Simulation summary

GGA-PBEsol gives a Mg interstitial (Mgᵢ) in sapphire (aluminum oxide) (charge +2) a Mg–O distance to the 6 nearest O neighbors of 1.95 Å, a k_stretch(Mg–O) for the 6 nearest O atoms of 6.1 eV/Å², a Mg–Al distance to the 2 nearest Al neighbors of 2.29 Å and a k_stretch(Mg–Al) for the 2 nearest Al atoms of 10.5 eV/Å². GGA-PBEsol predicts that a substitutional Mg impurity at the Zr site (Mg(Zr)) in monoclinic zirconium dioxide (P2₁/c) (charge -2) has a Mg–O distance (7th nearest O atom) of 2.46 Å and a k_stretch(Mg–O) for the 7th nearest O of -1.5 eV/Å². GGA-PBEsol predicts that Mg on Ga's site in β-Ga2O3 (C2/m) (octahedral Ga site, charge -1) has an interatomic distance r between Mg and its 5th–6th closest O atoms of 2.14 Å and a Mg–O stretching force constant for the 5th to 6th nearest O atoms of 1.3 eV/Å². r²SCAN predicts that a substitutional Mg impurity at the In site (Mg(In)) in indium gallium zinc oxide (ZnInGaO₄) (R3m) (ordered model, charge +1) has a Mg–O distance to the 2 nearest O neighbors of 2.01 Å, a k_stretch(Mg–O) for the 2 nearest O atoms of 4.5 eV/Å², a 3rd to 4th shortest Mg–O interatomic distance of 2.09 Å, a Mg–O bond-stretching force constant k (3rd–4th closest O atoms) of 3.0 eV/Å², a Mg–O distance (5th nearest O atom) of 2.17 Å and a k_stretch(Mg–O) for the 5th nearest O of 0.6 eV/Å².